At the DFT-PBE level, IrPt2Ni5Si4 in P3m1 shows a density of states within about 0.4 eV of the Fermi level of 0.465 states/eV per atom.
According to DFT-PBE, orthorhombic HfZr₂TiN₂ in Amm2 has a density of states within about 0.4 eV of the Fermi level of 0.523 states/eV per atom.